Relaxed structures from a DFT study of Nb at the coincidence interface of Ru(0001) with Ta-terminated WC-type TaN(0001)

They can include metastable forms and reference structures, such as a clean host or a free molecule. Learned potentials proposed many of the starting structures, and made any amorphous part.

A slab (N39NbRu95Ta52), relaxed in r2SCAN with the first 42 atoms held:
187
Lattice="10.8172 0 0 -5.4086 9.368 0 0 0 34.49" pbc="T T F"
N 2.883 0.714 13.628
N 8.751 2.142 13.628
N 0.848 2.871 13.631
N 4.58 6.51 13.628
N -3.352 7.194 13.631
N 2.492 8.67 13.631
N 5.404 9.367 13.605
N 5.805 1.44 13.663
N 3.747 3.616 13.663
N 6.661 4.31 13.663
N -1.231 5.018 13.668
N 1.672 5.795 13.668
N -0.453 7.921 13.668
Ta 4.495 0.215 15.116
Ta 7.492 1 15.118
Ta -0.374 1.65 15.082
Ta 2.523 2.375 15.118
Ta 5.404 3.122 15.115
Ta 8.376 3.787 15.116
Ta 0.52 4.523 15.118
Ta 3.342 5.363 15.116
Ta 6.198 5.991 15.118
Ta -1.757 6.651 15.118
Ta 1.225 7.56 15.118
Ta 4.16 8.221 15.082
Ta -3.798 8.863 15.082
Ru 4.09 2.314 17.349
Ru 6.762 2.387 17.349
Ru 5.362 4.665 17.349
Ru 2.726 0.024 17.378
Ru 1.235 2.34 17.374
Ru 9.427 2.351 17.378
Ru 2.607 4.584 17.386
Ru -2.748 4.813 17.386
Ru 4.06 6.991 17.378
Ru -4.005 7.124 17.374
Ru 0.128 9.337 17.386
Ru 2.757 9.27 17.374
Ru 5.404 9.367 17.368
Ru -0.106 4.707 17.526
Ru 1.378 6.925 17.526
Ru -1.285 7.102 17.526
Ta 4.573 0.239 6.506
Ta 7.484 0.96 6.504
Ta -0.42 1.682 6.5
Ta 2.493 2.402 6.504
Ta 5.405 3.122 6.507
Ta 8.317 3.843 6.506
Ta 0.412 4.564 6.506
Ta 3.324 5.283 6.506
Ta 6.237 6.003 6.504
Ta -1.667 6.724 6.506
Ta 1.243 7.445 6.506
Ta 4.156 8.165 6.5
Ta -3.747 8.886 6.5
N 10.813 -0.001 7.963
N 2.909 0.721 7.968
N 5.819 1.441 7.972
N 8.732 2.162 7.968
N 0.829 2.884 7.968
N 3.742 3.603 7.972
N 6.653 4.322 7.972
N -1.252 5.043 7.973
N 1.66 5.765 7.973
N 4.573 6.484 7.968
N -3.331 7.203 7.968
N -0.421 7.926 7.973
N 2.49 8.647 7.968
Ta 4.571 0.24 9.365
Ta 7.483 0.96 9.363
Ta -0.419 1.681 9.356
Ta 2.493 2.403 9.362
Ta 5.404 3.122 9.367
Ta 8.318 3.841 9.365
Ta 0.413 4.564 9.366
Ta 3.325 5.285 9.365
Ta 6.238 6.003 9.362
Ta -1.668 6.723 9.366
Ta 1.242 7.446 9.366
Ta 4.156 8.167 9.356
Ta -3.748 8.886 9.356
N 10.813 -0.001 10.786
N 2.908 0.721 10.797
N 5.816 1.44 10.807
N 8.732 2.16 10.797
N 0.832 2.886 10.798
N 3.742 3.606 10.806
N 6.655 4.32 10.807
N -1.249 5.042 10.807
N 1.66 5.768 10.807
N 4.574 6.484 10.797
N -3.33 7.2 10.798
N -0.424 7.924 10.807
N 2.486 8.648 10.798
Ta 4.564 0.237 12.241
Ta 7.479 0.96 12.236
Ta -0.416 1.681 12.221
Ta 2.495 2.406 12.236
Ta 5.404 3.122 12.245
Ta 8.323 3.837 12.241
Ta 0.42 4.567 12.246
Ta 3.326 5.293 12.241
Ta 6.24 6 12.236
Ta -1.669 6.717 12.246
Ta 1.237 7.451 12.246
Ta 4.154 8.169 12.221
Ta -3.75 8.883 12.221
Ru 1.348 0.781 19.499
Ru 4.094 0.775 19.522
Ru 6.78 0.801 19.537
Ru 9.456 0.782 19.501
Ru 2.702 3.093 19.539
Ru 5.402 3.124 19.519
Ru 8.089 3.161 19.526
Ru 4.021 5.428 19.529
Ru 6.726 5.477 19.532
Ru -2.7 7.829 19.55
Ru 5.404 7.804 19.498
Ru -0.031 3.121 19.552
Ru 1.342 5.418 19.601
Ru -1.396 5.492 19.594
Ru 0.034 7.824 19.594
Ru 2.71 7.789 19.552
Ru 2.702 0.008 21.639
Ru 8.117 0.001 21.644
Ru 1.335 2.33 21.633
Ru 4.06 2.336 21.633
Ru 6.756 2.346 21.645
Ru 9.447 2.338 21.644
Ru 5.401 4.677 21.633
Ru 4.057 7.024 21.632
Ru 6.753 7.035 21.637
Ru 5.403 9.367 21.622
Ru 5.415 0.014 21.654
Ru -0.024 4.672 21.669
Ru 2.706 4.663 21.673
Ru 8.086 4.687 21.654
Ru -1.36 7.04 21.677
Ru 1.361 7.024 21.668
Ru 1.343 0.779 23.799
Ru 4.051 0.781 23.805
Ru 6.756 0.781 23.812
Ru 9.461 0.78 23.803
Ru -0.001 3.122 23.803
Ru 2.696 3.096 23.785
Ru 5.391 3.129 23.797
Ru 8.106 3.127 23.809
Ru -1.363 5.463 23.807
Ru 1.328 5.471 23.785
Ru 4.067 5.476 23.783
Ru 6.749 5.468 23.807
Ru -2.715 7.81 23.811
Ru -0.003 7.81 23.807
Ru 2.702 7.798 23.804
Ru 5.399 7.809 23.798
Ru 6.747 2.345 25.941
Ru 9.46 2.342 25.942
Ru 6.75 7.026 25.949
Ru 2.699 9.362 25.94
Ru 2.696 0.004 25.95
Ru 1.322 2.319 25.954
Ru 4.07 2.321 25.957
Ru -0.036 4.675 25.96
Nb 2.699 4.682 25.996
Ru 5.431 4.676 25.956
Ru 8.103 4.688 25.953
Ru -1.358 7.025 25.953
Ru 1.339 7.053 25.96
Ru 4.059 7.055 25.957
Ru -0.012 9.367 25.953
Ru 5.406 9.365 25.952
Ru 1.338 0.776 27.999
Ru 4.06 0.778 28
Ru 6.757 0.784 27.991
Ru 9.454 0.783 27.99
Ru -0.017 3.118 27.995
Ru 2.697 3.089 28.032
Ru 5.406 3.12 27.998
Ru 8.103 3.117 27.991
Ru -1.37 5.462 27.998
Ru 1.314 5.48 28.03
Ru 4.081 5.48 28.031
Ru 6.764 5.46 28.001
Ru -2.71 7.808 27.994
Ru -0.005 7.818 27.998
Ru 2.697 7.814 27.995
Ru 5.405 7.815 28

A slab (N39NbRu96Ta52), relaxed in r2SCAN with the first 42 atoms held:
188
Lattice="10.8172 0 0 -5.4086 9.368 0 0 0 34.49" pbc="T T F"
N 2.883 0.714 13.628
N 8.751 2.142 13.628
N 0.848 2.871 13.631
N 4.58 6.51 13.628
N -3.352 7.194 13.631
N 2.492 8.67 13.631
N 5.404 9.367 13.605
N 5.805 1.44 13.663
N 3.747 3.616 13.663
N 6.661 4.31 13.663
N -1.231 5.018 13.668
N 1.672 5.795 13.668
N -0.453 7.921 13.668
Ta 4.495 0.215 15.116
Ta 7.492 1 15.118
Ta -0.374 1.65 15.082
Ta 2.523 2.375 15.118
Ta 5.404 3.122 15.115
Ta 8.376 3.787 15.116
Ta 0.52 4.523 15.118
Ta 3.342 5.363 15.116
Ta 6.198 5.991 15.118
Ta -1.757 6.651 15.118
Ta 1.225 7.56 15.118
Ta 4.16 8.221 15.082
Ta -3.798 8.863 15.082
Ru 4.09 2.314 17.349
Ru 6.762 2.387 17.349
Ru 5.362 4.665 17.349
Ru 2.726 0.024 17.378
Ru 1.235 2.34 17.374
Ru 9.427 2.351 17.378
Ru 2.607 4.584 17.386
Ru -2.748 4.813 17.386
Ru 4.06 6.991 17.378
Ru -4.005 7.124 17.374
Ru 0.128 9.337 17.386
Ru 2.757 9.27 17.374
Ru 5.404 9.367 17.368
Ru -0.106 4.707 17.526
Ru 1.378 6.925 17.526
Ru -1.285 7.102 17.526
Nb 2.905 6.958 4.529
Ta 4.57 0.233 6.503
Ta 7.48 0.975 6.475
Ta -0.419 1.692 6.497
Ta 2.502 2.402 6.501
Ta 5.413 3.116 6.504
Ta 8.318 3.842 6.503
Ta 0.403 4.554 6.477
Ta 3.335 5.255 6.535
Ta 6.252 5.999 6.475
Ta -1.676 6.72 6.503
Ta 1.216 7.45 6.536
Ta 4.175 8.188 6.529
Ta -3.752 8.893 6.498
N 0.031 0.033 7.981
N 2.91 0.721 7.967
N 5.823 1.441 7.965
N 8.732 2.163 7.961
N 0.828 2.887 7.961
N 3.754 3.557 7.99
N 6.655 4.321 7.964
N -1.253 5.042 7.965
N 1.662 5.765 7.96
N 4.572 6.485 7.956
N -3.333 7.2 7.961
N -0.466 7.939 7.991
N 2.491 8.646 7.956
Ta 4.569 0.24 9.367
Ta 7.486 0.957 9.356
Ta -0.418 1.687 9.357
Ta 2.494 2.401 9.364
Ta 5.409 3.118 9.369
Ta 8.318 3.841 9.365
Ta 0.416 4.568 9.36
Ta 3.327 5.28 9.371
Ta 6.234 6.003 9.356
Ta -1.673 6.721 9.367
Ta 1.237 7.448 9.372
Ta 4.16 8.171 9.361
Ta -3.747 8.887 9.357
N 10.815 0.002 10.788
N 2.908 0.721 10.797
N 5.819 1.439 10.806
N 8.731 2.16 10.797
N 0.831 2.889 10.797
N 3.744 3.603 10.808
N 6.656 4.32 10.806
N -1.248 5.041 10.806
N 1.66 5.768 10.806
N 4.574 6.484 10.797
N -3.332 7.198 10.797
N -0.426 7.924 10.809
N 2.487 8.648 10.797
Ta 4.564 0.237 12.241
Ta 7.479 0.96 12.235
Ta -0.416 1.682 12.221
Ta 2.495 2.407 12.237
Ta 5.405 3.122 12.246
Ta 8.324 3.837 12.24
Ta 0.42 4.567 12.244
Ta 3.327 5.293 12.241
Ta 6.24 5.999 12.235
Ta -1.669 6.716 12.246
Ta 1.237 7.45 12.245
Ta 4.154 8.17 12.221
Ta -3.75 8.883 12.222
Ru 1.35 0.782 19.501
Ru 4.094 0.776 19.525
Ru 6.781 0.801 19.535
Ru 9.457 0.782 19.501
Ru -0.029 3.121 19.549
Ru 2.704 3.091 19.536
Ru 5.403 3.123 19.514
Ru 8.091 3.162 19.525
Ru 4.025 5.43 19.526
Ru 6.726 5.476 19.535
Ru -2.699 7.829 19.548
Ru 2.713 7.787 19.549
Ru 5.403 7.803 19.501
Ru 1.341 5.42 19.598
Ru -1.393 5.492 19.598
Ru 0.036 7.823 19.597
Ru 2.703 0.01 21.641
Ru 8.118 0 21.64
Ru 10.813 -0.001 21.621
Ru 1.344 2.332 21.64
Ru 4.057 2.337 21.641
Ru 6.757 2.347 21.642
Ru 9.45 2.338 21.641
Ru 5.398 4.681 21.641
Ru 4.06 7.017 21.641
Ru 6.752 7.034 21.64
Ru 5.418 0.015 21.653
Ru -0.017 4.677 21.678
Ru 2.708 4.663 21.653
Ru 8.088 4.686 21.654
Ru -1.356 7.04 21.678
Ru 1.36 7.018 21.677
Ru 1.345 0.778 23.799
Ru 4.053 0.78 23.805
Ru 6.76 0.783 23.808
Ru 9.463 0.781 23.799
Ru -0.007 3.118 23.803
Ru 2.699 3.118 23.807
Ru 5.403 3.123 23.797
Ru 8.108 3.125 23.806
Ru -1.362 5.465 23.807
Ru 1.349 5.461 23.807
Ru 4.049 5.464 23.805
Ru 6.752 5.468 23.807
Ru -2.713 7.811 23.803
Ru -0.002 7.811 23.807
Ru 2.704 7.809 23.803
Ru 5.402 7.81 23.799
Ru 2.698 0.002 25.943
Ru 5.403 0.002 25.943
Ru 10.812 0 25.943
Ru 1.345 2.341 25.942
Ru 4.052 2.343 25.942
Ru 6.753 2.342 25.943
Ru 9.459 2.34 25.943
Ru -0.006 4.682 25.946
Ru 2.701 4.683 25.943
Ru 5.404 4.682 25.942
Ru 8.106 4.683 25.943
Ru -1.359 7.027 25.946
Ru 1.349 7.026 25.946
Ru 4.053 7.026 25.943
Ru 6.755 7.028 25.941
Ru 2.701 9.367 25.942
Ru 1.349 0.782 27.987
Ru 4.055 0.785 27.989
Ru 6.755 0.781 27.99
Ru 9.46 0.781 27.988
Ru -0.006 3.123 27.987
Ru 2.7 3.124 27.989
Ru 5.404 3.123 27.99
Ru 8.105 3.123 27.989
Ru -1.358 5.466 27.986
Ru 1.348 5.463 27.987
Ru 4.054 5.462 27.989
Ru 6.758 5.464 27.99
Ru -2.708 7.808 27.987
Ru -0.002 7.808 27.986
Ru 2.701 7.806 27.987
Ru 5.405 7.806 27.988

A slab (N39NbRu96Ta52, net moment 0.1 μB), relaxed in r2SCAN with the first 42 atoms held:
188
Lattice="10.8172 0 0 -5.4086 9.368 0 0 0 34.49" pbc="T T F"
N 2.883 0.714 13.628
N 8.751 2.142 13.628
N 0.848 2.871 13.631
N 4.58 6.51 13.628
N -3.352 7.194 13.631
N 2.492 8.67 13.631
N 5.404 9.367 13.605
N 5.805 1.44 13.663
N 3.747 3.616 13.663
N 6.661 4.31 13.663
N -1.231 5.018 13.668
N 1.672 5.795 13.668
N -0.453 7.921 13.668
Ta 4.495 0.215 15.116
Ta 7.492 1 15.118
Ta -0.374 1.65 15.082
Ta 2.523 2.375 15.118
Ta 5.404 3.122 15.115
Ta 8.376 3.787 15.116
Ta 0.52 4.523 15.118
Ta 3.342 5.363 15.116
Ta 6.198 5.991 15.118
Ta -1.757 6.651 15.118
Ta 1.225 7.56 15.118
Ta 4.16 8.221 15.082
Ta -3.798 8.863 15.082
Ru 4.09 2.314 17.349
Ru 6.762 2.387 17.349
Ru 5.362 4.665 17.349
Ru 2.726 0.024 17.378
Ru 1.235 2.34 17.374
Ru 9.427 2.351 17.378
Ru 2.607 4.584 17.386
Ru -2.748 4.813 17.386
Ru 4.06 6.991 17.378
Ru -4.005 7.124 17.374
Ru 0.128 9.337 17.386
Ru 2.757 9.27 17.374
Ru 5.404 9.367 17.368
Ru -0.106 4.707 17.526
Ru 1.378 6.925 17.526
Ru -1.285 7.102 17.526
Nb 2.902 6.959 4.483
Ta 4.573 0.237 6.5
Ta 7.479 0.979 6.481
Ta -0.422 1.689 6.496
Ta 2.495 2.404 6.498
Ta 5.412 3.119 6.502
Ta 8.317 3.843 6.504
Ta 0.398 4.551 6.483
Ta 3.333 5.253 6.533
Ta 6.256 5.997 6.481
Ta -1.673 6.72 6.501
Ta 1.212 7.453 6.533
Ta 4.177 8.188 6.527
Ta -3.751 8.888 6.495
N 0.018 0.019 7.968
N 2.909 0.721 7.961
N 5.822 1.447 7.962
N 8.729 2.164 7.96
N 0.823 2.883 7.958
N 3.748 3.575 7.977
N 6.657 4.323 7.964
N -1.253 5.039 7.964
N 1.655 5.76 7.965
N 4.579 6.482 7.961
N -3.328 7.199 7.959
N -0.449 7.935 7.977
N 2.489 8.653 7.961
Ta 4.57 0.241 9.365
Ta 7.483 0.961 9.358
Ta -0.42 1.684 9.357
Ta 2.493 2.402 9.362
Ta 5.407 3.122 9.368
Ta 8.318 3.841 9.367
Ta 0.413 4.565 9.362
Ta 3.325 5.284 9.373
Ta 6.237 6.003 9.358
Ta -1.669 6.722 9.367
Ta 1.241 7.447 9.374
Ta 4.157 8.168 9.363
Ta -3.747 8.886 9.356
N 10.814 0.001 10.786
N 2.908 0.721 10.794
N 5.818 1.441 10.804
N 8.731 2.16 10.796
N 0.831 2.887 10.795
N 3.743 3.604 10.807
N 6.655 4.321 10.805
N -1.248 5.041 10.806
N 1.659 5.767 10.806
N 4.575 6.484 10.796
N -3.331 7.199 10.796
N -0.425 7.925 10.807
N 2.486 8.649 10.797
Ta 4.564 0.237 12.241
Ta 7.479 0.96 12.236
Ta -0.416 1.681 12.221
Ta 2.495 2.406 12.236
Ta 5.405 3.122 12.246
Ta 8.324 3.837 12.241
Ta 0.419 4.567 12.245
Ta 3.327 5.292 12.242
Ta 6.24 6 12.236
Ta -1.669 6.716 12.246
Ta 1.237 7.451 12.246
Ta 4.154 8.17 12.222
Ta -3.75 8.883 12.221
Ru 1.351 0.782 19.501
Ru 4.096 0.776 19.524
Ru 6.782 0.8 19.535
Ru 9.459 0.782 19.5
Ru -0.028 3.121 19.548
Ru 2.706 3.091 19.535
Ru 5.405 3.123 19.513
Ru 8.092 3.162 19.525
Ru 4.027 5.43 19.525
Ru 6.728 5.476 19.535
Ru -2.698 7.829 19.548
Ru 2.715 7.787 19.548
Ru 5.405 7.802 19.501
Ru 1.343 5.42 19.598
Ru -1.392 5.492 19.597
Ru 0.038 7.823 19.596
Ru 2.706 0.01 21.64
Ru 8.121 0 21.64
Ru 1.347 2.332 21.64
Ru 4.06 2.337 21.64
Ru 6.76 2.347 21.641
Ru 9.453 2.338 21.641
Ru 5.401 4.681 21.641
Ru 4.063 7.017 21.64
Ru 6.755 7.033 21.64
Ru 5.408 9.367 21.62
Ru 5.421 0.015 21.652
Ru -0.014 4.677 21.678
Ru 2.711 4.663 21.652
Ru 8.091 4.686 21.653
Ru -1.353 7.04 21.678
Ru 1.363 7.018 21.677
Ru 1.349 0.778 23.798
Ru 4.058 0.78 23.804
Ru 6.764 0.783 23.806
Ru 9.467 0.781 23.798
Ru -0.002 3.118 23.802
Ru 2.703 3.118 23.806
Ru 5.408 3.123 23.796
Ru 8.112 3.125 23.805
Ru -1.358 5.465 23.806
Ru 1.353 5.461 23.806
Ru 4.053 5.464 23.804
Ru 6.756 5.468 23.806
Ru -2.709 7.811 23.802
Ru 0.002 7.811 23.806
Ru 2.708 7.808 23.802
Ru 5.406 7.809 23.798
Ru 0 0 25.942
Ru 2.704 0.002 25.942
Ru 5.408 0.002 25.942
Ru 1.351 2.341 25.94
Ru 4.058 2.343 25.941
Ru 6.759 2.342 25.942
Ru 9.464 2.34 25.942
Ru 0 4.682 25.945
Ru 2.706 4.683 25.942
Ru 5.409 4.682 25.941
Ru 8.111 4.683 25.942
Ru -4.057 7.028 25.94
Ru -1.353 7.027 25.945
Ru 1.354 7.026 25.945
Ru 4.059 7.026 25.942
Ru 2.707 9.367 25.941
Ru 1.355 0.782 27.986
Ru 4.061 0.784 27.988
Ru 6.761 0.78 27.989
Ru 9.466 0.781 27.987
Ru 0 3.123 27.985
Ru 2.706 3.124 27.988
Ru 5.41 3.123 27.989
Ru 8.111 3.122 27.988
Ru -1.352 5.466 27.985
Ru 1.354 5.462 27.985
Ru 4.06 5.462 27.988
Ru 6.764 5.464 27.989
Ru -2.702 7.808 27.986
Ru 0.004 7.808 27.985
Ru 2.707 7.806 27.985
Ru 5.411 7.806 27.987
